1. (100)-oriented orthorhombic Al3GaInP5 surface (Imm2), 3.9 Å film: DFT-r2SCAN surface energy 0.75 J/m²